[r²SCAN ΔSCF] amorphous InGaZnO4, Ga atom (with a share of the trapped electrons; neighbours O at 1.90, 1.95 and 2.03 Å; nearest metal Zn at 2.57 Å; 1.79 Å from the defect) at an O vacancy holding one H (charge -1; as H on metal; the missing O was bonded to 2 Ga and 1 Zn; nearest metals Zn at 1.6 Å, Ga at 1.8 Å, Ga at 1.9 Å, Zn at 3.2 Å and In at 3.3 Å) (remark: not checked against measurements; a learned potential made the glass; it may ionize in a larger cell; metals trap two of the electrons, and in HSE06 such forms are almost never as stable as charge +1; without the cell's charged background, about 0.2 eV higher per unit of positive charge): core-level Ga 2p binding-energy shift (relative to its element's mean in the defect-free film) = -0.56 eV